GGA-PBEsol predicts that SrCdZnAs2 in P3m1 (+3% biaxial strain in the (0001) plane) has a lattice constant a of 4.450 Å, a lattice constant c of 7.110 Å, a density of 5.656 g/cm³, a mean distance to the nearest neighbour of 2.760 Å, a shortest distance from Sr to its first shell of neighbours of 3.140 Å and a longest distance from Sr to its first shell of neighbours of 3.178 Å.
GGA-PBE gives Ir2Co3 in Immm, no. 71 a longest distance from Co to its first shell of neighbours of 2.747 Å.
GGA-PBE predicts that Cu2NiIn in F-43m, no. 216 (external pressure of 10 GPa) has a lattice constant a of 5.928 Å, a density of 9.584 g/cm³, a mean distance to the nearest neighbour of 2.567 Å and a mean distance from the In site to its 8 nearest neighbours of 2.567 Å.
MACE-MPA-0 (machine-learned potential) predicts that Pb3HgSe4 in R-3m has an elastic constant C11 of 20.12 GPa, an elastic constant C12 of 84.04 GPa, an elastic constant C13 of 37.16 GPa, an elastic constant C33 of 66.10 GPa and an elastic constant C44 of -50.21 GPa.